{"formula": "reaction Ni(acac)2* → Ni(CH3C(O)CHC(CH2)O)(acac)* + H* on Ni/Si-terminated NiSi(111) precovered with 1.3 acac per nm²", "case": "1.54 nm² cell, acac: acetylacetonate", "xc": "RPBE//rev-vdW-DF2", "remark": "it binds differently on the clean surface", "ΔΔE_TS (covered − clean, each vs. gas phase) [eV]": 1.47}
{"formula": "elementary step (CH3)3CNH2* → CH3C(CH2)(CH3)NH2* + H* on EtCp-covered Rh(111) (1.9 EtCp nm⁻²)", "case": "1.57 nm² cell", "xc": "optB88-vdW//rev-vdW-DF2", "remark": "the same calculation in rev-vdW-DF2 missed its lab check on clean surfaces' barriers; the clean surface's cell may differ in width", "ΔΔE_TS (covered − clean, each vs. gas phase) [eV]": 0.41}
{"formula": "reaction TaI5* → TaI4* + I* on Si-terminated TaSi2(10-12) precovered with 6.5 CH3 per nm²", "case": "1.53 nm² cell", "xc": "rev-vdW-DF2", "remark": "this method missed its lab check on clean surfaces' barriers; the surface itself rearranges; the clean surface was searched harder than the layer; it binds differently on the clean surface; the clean surface's value is doubtful", "ΔΔE_TS (covered − clean, each vs. gas phase) [eV]": 2.04}
{"formula": "reaction Ir(EtCp)(cod)* → Ir(cod)* + (EtCp)* on Ir(211) precovered with 7.7 CO per nm²", "case": "1.82 nm² cell, cod: 1,5-cyclooctadiene", "xc": "optB88-vdW//rev-vdW-DF2", "remark": "the same calculation in rev-vdW-DF2 missed its lab check on clean surfaces' barriers; the clean surface was searched harder than the layer; DFT didn't follow the whole path; it binds differently on the clean surface", "ΔΔE_TS (covered − clean, each vs. gas phase) [eV]": 2.54}
{"formula": "reaction Si3H8* → SiH3SiH2* + SiH3* on Si-terminated C54-TiSi2(111) precovered with 3.9 (Cp) per nm²", "case": "1.82 nm² cell", "xc": "optB88-vdW//rev-vdW-DF2", "remark": "the same calculation in rev-vdW-DF2 missed its lab check on clean surfaces' barriers; the layer has a lower arrangement that the search missed; the saddle has no imaginary mode on a rigid slab; the layer rearranges into a higher form than its reference, and a lower one may exist; DFT didn't follow the whole path; it binds differently on the clean surface; the clean surface's cell may differ in width", "ΔΔE_TS (covered − clean, each vs. gas phase) [eV]": 2.20}
{"formula": "reaction SiHCl3* → SiCl3* + H* on Ru/Si-terminated CsCl-type RuSi(110) precovered with 12.3 O per nm²", "case": "0.97 nm² cell", "xc": "rev-vdW-DF2", "remark": "this method missed its lab check on clean surfaces' barriers; the layer has a lower arrangement that the search missed; the barrier may be too high, as the path starts above the reactants' lowest state; the surface itself rearranges; counts from the reactant's rearranged layer; the top may be too high, as its layer is in a higher form than the reactant's; the search may have missed a lower arrangement of the layer; may include a further rebuilding of the surface; the clean surface's value is doubtful", "ΔΔE_TS (covered − clean, each vs. gas phase) [eV]": 1.62}
{"formula": "reaction Ru(Me-amd)2(CO)2* → Ru(CH3NC(CH3)NCH2)(Me-amd)(CO)2* + H* on Ru(0001) precovered with 5.0 H per nm²", "case": "1.59 nm² cell, Me-amd: N,N'-dimethylacetamidinate", "xc": "optB88-vdW//rev-vdW-DF2", "remark": "the same calculation in rev-vdW-DF2 missed its lab check on clean surfaces' barriers; the search may have missed a lower arrangement of the layer; the clean surface was searched harder than the layer", "ΔΔE_TS (covered − clean, each vs. gas phase) [eV]": 0.21}
{"formula": "step MoF5* + Al* → MoF4* + AlF* on Mo(110) with a preadsorbed Al coverage of 14.3 nm⁻²", "case": "1.12 nm² cell", "xc": "rev-vdW-DF2", "remark": "this method missed its lab check on clean surfaces' barriers; the clean surface's value is doubtful", "ΔΔE_TS (covered − clean, each vs. gas phase) [eV]": 1.07}
{"formula": "reaction Ni(CH2CHCH2)(Cp)* → Ni(cyclo[CCHCHCHCH])(CH2CHCH2)* + H* on Ni-terminated δ-Ni2Si(100) (axes b < a < c) precovered with 3.8 Cl per nm²", "case": "1.05 nm² cell", "xc": "optB88-vdW//rev-vdW-DF2", "remark": "the same calculation in rev-vdW-DF2 missed its lab check on clean surfaces' barriers; the layer rearranges into a higher form than its reference, and a lower one may exist; it binds differently on the clean surface", "ΔΔE_TS (covered − clean, each vs. gas phase) [eV]": 0.67}
{"formula": "Si3H8* + I* → SiH3SiH2SiH2* + HI* on Si-terminated NbSi2(10-12) with an I precoverage of 5.2 per nm²", "case": "1.53 nm² cell", "xc": "optB88-vdW//rev-vdW-DF2", "remark": "the same calculation in rev-vdW-DF2 missed its lab check on clean surfaces' barriers; the barrier may be too high, as the path starts above the reactants' lowest state; the surface itself rearranges; it binds differently on the clean surface; the clean surface's value is doubtful", "ΔΔE_TS (covered − clean, each vs. gas phase) [eV]": 1.38}
{"formula": "H2(ads) → 2 H(ads) on Al/Sc-terminated Al3Sc(111), CH3 precoverage 8.6 nm⁻²", "case": "1.16 nm² cell", "xc": "RPBE//rev-vdW-DF2", "remark": "it binds differently on the clean surface", "ΔΔE_TS (covered − clean, each vs. gas phase) [eV]": 0.37}
{"formula": "reaction Ni(CH2CHCH2)(Cp)* → Ni(CH2CHCH2)* + (Cp)* on Si-terminated NiSi2(111) precovered with 15.6 Ni per nm²", "case": "1.15 nm² cell", "xc": "RPBE//rev-vdW-DF2", "remark": "close to its periodic image, so may depend on the cell's size; it binds differently on the clean surface; the clean surface's value is doubtful; the top lies below the separated reactants or products", "ΔΔE_TS (covered − clean, each vs. gas phase) [eV]": -0.39}
{"formula": "reaction Si2Cl6* → 2 SiCl3* on Co/Si-terminated CoSi(100) precovered with 6.8 Cl per nm²", "case": "1.17 nm² cell", "xc": "rev-vdW-DF2", "remark": "this method missed its lab check on clean surfaces' barriers; the layer rearranges into a higher form than its reference, and a lower one may exist; only an estimate, as no saddle converged; it binds differently on the clean surface", "ΔΔE_TS (covered − clean, each vs. gas phase) [eV]": 4.57}
{"formula": "the reaction Cu(Me-amd)* → Cu* + Me-amd* on Al-terminated θ-CuAl2(001) precovered with 15.7 Al per nm²", "case": "1.46 nm² cell, Me-amd: N,N'-dimethylacetamidinate", "xc": "r2SCAN+rVV10//rev-vdW-DF2", "remark": "the same calculation in rev-vdW-DF2 missed its lab check on clean surfaces' barriers; the clean surface was searched harder than the layer; the clean surface's value is doubtful", "ΔΔE_TS (covered − clean, each vs. gas phase) [eV]": -0.44}
{"formula": "Al(C2H5)3* → Al(C2H5)2* + C2H5* on Cl-precovered, Al-terminated RuAl(100) (5.6 Cl/nm²)", "case": "1.07 nm² cell", "xc": "optB88-vdW//rev-vdW-DF2", "remark": "the same calculation in rev-vdW-DF2 missed its lab check on clean surfaces' barriers; the search may have missed a lower arrangement of the layer; it binds differently on the clean surface", "ΔΔE_TS (covered − clean, each vs. gas phase) [eV]": -0.72}
{"formula": "reaction H2* + Cl* → HCl* + H* on Si-terminated CoSi2(111) precovered with 9.9 Cl per nm²", "case": "1.12 nm² cell", "xc": "optB88-vdW//rev-vdW-DF2", "remark": "the same calculation in rev-vdW-DF2 missed its lab check on clean surfaces' barriers; the layer has a lower arrangement that the search missed; the barrier may be too high, as the path starts above the reactants' lowest state; may include a further rebuilding of the surface; it binds differently on the clean surface", "ΔΔE_TS (covered − clean, each vs. gas phase) [eV]": 1.93}
{"formula": "reaction TiCl4* → TiCl3* + Cl* on Al-terminated γ-TiAl(110) precovered with 8.8 Cl per nm²", "case": "1.37 nm² cell", "xc": "r2SCAN+rVV10//rev-vdW-DF2", "remark": "the same calculation in rev-vdW-DF2 missed its lab check on clean surfaces' barriers; the layer has a lower arrangement that the search missed; the surface itself rearranges; the energy of spin polarization is rev-vdW-DF2's; the layer rearranges into a higher form than its reference, and a lower one may exist; the search may have missed a lower arrangement of the layer; may include a further rebuilding of the surface; the layer is metastable; only an estimate, as no saddle converged; the slab's lower magnetic state isn't used; it binds differently on the clean surface", "ΔΔE_TS (covered − clean, each vs. gas phase) [eV]": 3.87}
{"formula": "surface reaction SiH3Cl(ad) → SiH2Cl(ad) + H(ad) on the Si termination of tetragonal WSi2(112) in the presence of preadsorbed Si (9.6 atoms per nm²)", "case": "1.24 nm² cell", "xc": "r2SCAN+rVV10//rev-vdW-DF2", "remark": "the same calculation in rev-vdW-DF2 missed its lab check on clean surfaces' barriers; the surface itself rearranges; the clean surface's value is doubtful", "ΔΔE_TS (covered − clean, each vs. gas phase) [eV]": -0.18}
{"formula": "O loss from MoOCl4* to give MoCl4* and O* on the Si-terminated (110) facet of Mo3Si already carrying 7.4 Cl adatoms per nm²", "case": "1.35 nm² cell", "xc": "optB88-vdW//rev-vdW-DF2", "remark": "the same calculation in rev-vdW-DF2 missed its lab check on clean surfaces' barriers; the layer rearranges into a higher form than its reference, and a lower one may exist; it binds differently on the clean surface", "ΔΔE_TS (covered − clean, each vs. gas phase) [eV]": 3.23}
{"formula": "elementary step AlH(CH3)2* → Al(CH3)2* + H* on IrAl(110) (Al/Ir termination, CH3 precoverage 7.8 nm⁻²)", "case": "1.02 nm² cell", "xc": "rev-vdW-DF2", "remark": "this method missed its lab check on clean surfaces' barriers; the surface itself rearranges; the layer rearranges into a higher form than its reference, and a lower one may exist; the clean surface was searched harder than the layer; it binds differently on the clean surface; the clean surface's value is doubtful", "ΔΔE_TS (covered − clean, each vs. gas phase) [eV]": 2.87}
{"formula": "SiH2Cl2* → SiHCl2* + H* elementary reaction on Si-terminated IrSi ((011) facet, axes b < a < c) with an F precoverage of 5.1 per nm²", "case": "1.57 nm² cell", "xc": "RPBE//rev-vdW-DF2", "remark": "the clean surface's value is doubtful", "ΔΔE_TS (covered − clean, each vs. gas phase) [eV]": 0.10}
{"formula": "reaction AlH3(N(CH3)3)* → AlH3* + N(CH3)3* on Al/Ni-terminated NiAl(110) precovered with 3.0 (EtCp) per nm²", "case": "1.64 nm² cell", "xc": "RPBE//rev-vdW-DF2", "remark": "the layer rearranges into a higher form than its reference, and a lower one may exist; only an estimate, as no saddle converged; the clean surface's cell may differ in width; the clean surface's value is doubtful", "ΔΔE_TS (covered − clean, each vs. gas phase) [eV]": 1.31}